DFT results

surface reaction AlH(CH3)Cl_ads → AlHCl_ads + CH3_ads at the Al/Rh-terminated (110) surface of RhAl / optB88-vdW//rev-vdW-DF2 (remark: the same calculation in rev-vdW-DF2 missed its lab check) / activation barrier relative to the adsorbed reactant 0.69 eV / apparent activation energy relative to the gas-phase reactant -1.88 eV
clean (110) facet of W, (cyclopentadienyl)tris(dimethylamido)hafnium adsorbed on a full inhibitor layer of iodoethane (bound by EtI → C2H4* + I* + ½ H2; 2.7 per nm²), in-plane cell area 1.48 nm² / r²SCAN+rVV10 (remark: not checked against measurements) / non-dissociative adsorption energy (negative if bound) -0.77 eV
Pca2_1 ZrO2 (111) slab in vacuum (5 cation layers), polar axis along c, 3 H2O adsorbed on each surface per 46 Å² cell / r²SCAN+rVV10 (remark: not checked against measurements; sensitive to the arrangement of H) / E_vac at the face with positive polarisation charge referenced to E_vac at the face with negative polarisation charge -1.73 eV / ionization potential change ΔI compared with the bare slab (bulk valence band top to vacuum level, both faces averaged) -0.84 eV
Ni3Sb (Pmmn), with the a axis shorter than b / PBEsol (remark: not checked against measurements) / aa component of the squared intraband plasma frequency, (ħω_p,aa)² 32.1 eV² / squared Drude plasma frequency (ħω_p)² along b 16.4 eV² / c-axis Drude plasma energy squared 23.2 eV²